Calculated properties

Within DFT (r2SCAN), Sc6BiO12 in #148 is found to have a DOS within ~0.4 eV of EF of 0.568 states/eV per atom.

Within WC, CaPt3PdB in P6/mmm is found to have a DOS within ~0.4 eV of EF of 0.469 states/eV per atom.

Within DFT-PBEsol, Ni(i)^{×} in Ni2In2Bi in #156 (calculated in a cell of 30 atoms) is found to have a DOS within ~0.4 eV of EF of 0.487 states/eV per atom.

Within SOGGA11, Mo(Hf) (site 1 of 3) in Hf3Ti3VN7 in #160 (with 16.7% molybdenum) is found to have a DOS within ~0.4 eV of EF of 0.465 states/eV per atom.

Within TASK, Hf(Sc) in Sc4Zr in #12 (1 of 24 replaced) is found to have a DOS within ~0.4 eV of EF of 1.292 states/eV per atom.

Within hybrid DFT (HSE06), NiPS in #29 is found to have a DOS within ~0.4 eV of EF of 0.455 states/eV per atom.

Zn(Pd) in NbPd2 in #71 (1 of 18 replaced) was studied in optB88-vdW, where its DOS within ~0.4 eV of EF equals 0.619 states/eV per atom.

Rh(Ir) in Sr2IrNi in #160 (1 of 7 replaced) was studied in DFT-PBEsol, where its DOS within ~0.4 eV of EF equals 1.186 states/eV per atom.

Within LAK, CoMg4 in #221 is found to have a DOS within ~0.4 eV of EF of 0.526 states/eV per atom.

Within r2SCAN+SOC, Ti(Sc) (10-fold site) in Sc3FeSi3 in #12 (1 of 18 replaced) is found to have a DOS within ~0.4 eV of EF of 0.587 states/eV per atom.

V(Te)^{×} (site 1 of 3) in Hf2TiTe6 in #164 (calculated in a cell of 36 atoms) was studied in HSE06+D3(BJ), where its DOS within ~0.4 eV of EF equals 0.283 states/eV per atom.

La2Pd6Ga in C2/m was studied in DFT-PBEsol, where its DOS within ~0.4 eV of EF equals 0.383 states/eV per atom.

Zr(Cu)^{×} in Zr2CuAs4 in #115 (calculated in a cell of 28 atoms) was studied in DFT (r2SCAN), where its DOS within ~0.4 eV of EF equals 0.298 states/eV per atom.

Within r2SCAN+SOC, In(Sn) (next to 1 Ge and 3 Sn) in Sn5Ge7 in #143 (1 of 15 replaced) is found to have a DOS within ~0.4 eV of EF of 0.117 states/eV per atom.

TiCuAl in P-6m2 was studied in SOGGA11, where its DOS within ~0.4 eV of EF equals 0.778 states/eV per atom.

Within r2SCAN+SOC, BaRh2Ge2 in I4/mmm is found to have a DOS within ~0.4 eV of EF of 0.304 states/eV per atom.

Within DFT (LDA), P(As) in Hf6MnAs2 in #189 (1 of 6 replaced) is found to have a DOS within ~0.4 eV of EF of 0.918 states/eV per atom, a spin polarisation in the vicinity of the Fermi level of -0.25 %, a total spin magnetic moment of the cell of 1.788 μB and a max. atomic spin moment ms of 0.446 μB.

V(S)^{×} (site 1 of 2) in Pt3TeS2Se3 in #156 (calculated in a cell of 36 atoms) was studied in GFN1-xTB (tight binding), where its DOS within ~0.4 eV of EF equals 0.347 states/eV per atom.

Within optB88-vdW, Mg3Zn2Sn in #123 (remark: doubtful) is found to have a DOS within ~0.4 eV of EF of 0.339 states/eV per atom.

Within SOGGA, Co substituting for Ni (site 3 of 3) in Pt4PdNi3Ge8 in Cm (1 in 6) is found to have a DOS within ~0.4 eV of EF of 0.305 states/eV per atom.

HfZr5AlSb2 in Amm2 was studied in DFT (r2SCAN), where its DOS within ~0.4 eV of EF equals 0.412 states/eV per atom.

Within DFT-PBEsol, Bi substituting for Hf in HfZr4N4 in I4/m (1 in 4) is found to have a DOS within ~0.4 eV of EF of 0.367 states/eV per atom.

UCo2Ge2 in #139 was studied in DFT-PBEsol, where its DOS within ~0.4 eV of EF equals 1.716 states/eV per atom, its spin polarisation in the vicinity of the Fermi level equals 57.53 % and its max. atomic spin moment ms equals 1.534 μB.

V(C)^{×} in Ge7C in #160 (-1.6% biaxial strain in the (111) plane, 32-atom supercell) was studied in GFN1-xTB (tight binding) (remark: doubtful: it relaxed to a cell whose proportions differ from the given one's by over 8%), where its DOS within ~0.4 eV of EF equals 0.398 states/eV per atom.